{"formula": "K2MgHfS4", "sg": "P2/m", "xc": "r²SCAN", "mean electron effective mass [m_e]": 0.61}